First-principles data

rev-vdW-DF2//r2SCAN+rVV10 predicts that an inhibitor layer of butanethiol (bound by BuSH → C4H9S* + ½ H2) on bare molybdenum(110) (slab cell with a surface area of 1.54 nm²) (remark: r2SCAN+rVV10 missed its lab check on layers' densities and losses) has a reaction energy per added molecule (from 3.9 to 4.6 per nm²) of -2.42 eV, a reaction energy per added molecule (from 4.6 to 5.2 per nm²) of -1.84 eV, a reaction energy per added molecule (from 5.2 to 5.9 per nm²) of -2.20 eV and a reaction energy per added molecule (from 5.9 to 6.5 per nm²) of 0.18 eV.